Compound; System; Functional; Density of states within about 0.4 eV of the Fermi level [states/eV per atom]
ReSSe; 2D slab; DFT-PBE; 0.740